First-principles data

PBEsol ΔSCF on r2SCAN+rVV10 geometries gives a surface Co atom (bonded to H and 9 Co; level with the adsorbate-free surface's top heavy atom; one of 3 alike) beside adsorbed atomic H on adsorbate-free Co (0001) facet (adsorption density 1.19 nm⁻²) (remark: its calibration, in a metal, may not carry over; about the mean of a spin-split line) a Co 2p3/2 core-level binding energy (CLBE, Fermi-level reference, aligned to one measured peak) of 778.19 eV.